Computed values

neon in Im3̄m, No. 229 by LDA+SOC (remark: doubtful) -> orientationally averaged effective hole mass (harmonic average) 5.743 m₀
MgInMnCl₆ in P312, No. 149 by r2SCAN -> formation energy per atom -1.58 eV atom⁻¹
ZrGeO4 in R-3m by PBEsol -> C13 207.7 GPa, C33 205.1 GPa, C44 184.5 GPa, Poisson's ratio νH in the Hill approximation 0.365, longitudinal sound speed in the polycrystalline material 6.932 km/s, transverse elastic wave velocity in the polycrystal 3.193 km/s
ZrTi₇S₈ in P6̄m2, No. 187 by PBEsol -> volume 14.7 Å³/atom
Ti₇Ni₆ in R3̄m, No. 166 by PBEsol -> average DOS within approximately ±0.4 eV of the Fermi level 1.206 states/eV per atom
Hg2Mg4SeTe5 in P3m1 by HSE06 -> computed Eg (direct) 0.977 eV
CsK₂RhO₂ in I4/mmm, No. 139, +2% biaxial strain in the (001) plane by PET-OMat-S+D3(BJ) (machine-learned potential) -> ΔE vs. the undeformed cell 3.083 meV/atom, average in-plane stress (σxx + σyy)/2 (tensile > 0) 1.038 GPa
Ag₇AuIn₂Sb in Cm, No. 8 by WC -> average DOS within approximately ±0.4 eV of the Fermi level 0.303 states/eV per atom